DFT results

At the PBEsol level, SnS2 (Pna21) shows a volume of 27.3 Å³/atom.